MnHfO3 [R-3], on the lattice of MnPtO3 by DFT-PBEsol → total magnetic moment per atom 0.00 μB/atom
rhombohedral LaBN2 [R-3m, No. 166] by DFT-HSE06 → calculated band gap 3.73 eV
hexagonal CoRuTa [P63/mmc, No. 194] by DFT-r2SCAN → average volume per atom 13.6 Å3/atom
Sr2SSe [P4/mmm], -2.25% biaxial strain in the (110) plane by DFT-PBEsol → calculated minimum direct band gap 2.018 eV
monoclinic WMoTi2S2Te6 [Cm, No. 8] by r²SCAN+rVV10 → mean nearest-neighbour (NN) distance of molybdenum for a coordination number of 6 2.722 Å, mean nearest-neighbour (NN) distance of tungsten for a coordination number of 6 2.722 Å
hexagonal Ga4Sc3Si2 [P-62m, No. 189] by DFT (LDA) → average volume per atom 16.5 Å3/atom
tetragonal zinc silicate [I-42m, No. 121] by DFT (LDA) → E_f -2.31 eV/atom; vs experimental value: Zn2SiO4 (R-3): formation enthalpy = -1636.7 kJ/mol (298 K)
D019 Co3W, -1% uniaxial strain along [0001] by EAM (force field) → strain energy per atom 1.141 meV atom⁻¹, uniaxial tensile stress (negative in compression) -3.038 GPa
HfZr3O8 [P1] by DFT-r2SCAN → direction-averaged optical dielectric constant 4.777, zero-frequency electronic refractive index (directional average) 2.186
tetragonal PdMoTiHf [P4mm, No. 99] by DFT-PBEsol → elastic modulus C13 119.1 GPa, elastic modulus C33 276.1 GPa, elastic modulus C44 51.54 GPa, Drude plasma energy ħω_p averaged over directions 4.304 eV, in-plane Drude plasma frequency 4.563 eV, free-carrier plasma energy in the c direction 3.733 eV
tetragonal Pt2FeMg [P4/mmm, No. 123], +1% biaxial strain in the (001) plane, other dimensions held by SevenNet-l3i5 (machine-learned potential) (remark: doubtful: it relaxed to a cell whose proportions differ from the given one's by over 8%; without LO-TO splitting) → maximum zone-center phonon frequency (no LO-TO splitting) 329 cm-1
tetragonal TiSrLi2O4 [I-42m, No. 121] by MACE-MPA-0 (machine-learned potential) → Voigt–Reuss–Hill shear modulus 37.74 GPa, aggregate Young's modulus Y (VRH) 97.36 GPa, elastic modulus C11 168.8 GPa, elastic modulus C12 49.42 GPa, elastic modulus C13 50.58 GPa, elastic modulus C33 88.37 GPa
orthorhombic GaAl2Zn3Y6 [Immm, No. 71] by DFT-HSE06 → E_f -0.50 eV/atom
tetragonal AgSrSi3 [I4mm, No. 107] by DFT-HSE06 → average volume per atom 19.7 Å3/atom
orthorhombic AlAuS2 [Pccm, No. 49] by DD-RSH-CAM → calculated band gap 3.08 eV
monoclinic TeSe2 [C2/m, No. 12], +1% uniaxial strain along [001] by r²SCAN+D3(BJ) → lowest q = 0 optical phonon frequency ν_opt (minus sign if imaginary) -81.03 cm-1